Simulation summary

GGA-PBEsol predicts that the band of the antisymmetric Hf-O stretch of O bonded to C and Hf (mixed with the O-C stretch of CH3 bonded to O; one mode per cell) at the reacting site after the step Si-H* + Hf(OMe)4 → Si-Hf(OMe)3* + MeOH on H-terminated Si(100)-(2×1) (one H per dimer atom) (supercell cross-section 1.2 nm²) (remark: the product may have lower forms) has an ω_harm of 501 cm-1.